Computed values

Task: estimate the HSE06 result for the S–vacancy complex (S_O–Va_Si) in α-quartz silicon dioxide (lowest-energy configuration for each charge state) (remark: depends on the cell's size; not checked against measurements).
Answer: pressure coefficient of ε(+2/0) − E_V -37 meV/GPa and d[E_C − ε(+2/0)]/dP 142 meV/GPa

Task: estimate the r2SCAN result for a substitutional Mn impurity at the Al site (Mn_Al) in rhombohedral LAO (space group R-3c, rhombohedral) (lowest-energy configuration for each charge state) (remark: rough, as the host's stress is far from linear; not checked against measurements).
Answer: pressure coefficient of ε(+1/0) − E_V 32 meV/GPa and d[E_C − ε(+1/0)]/dP -38 meV/GPa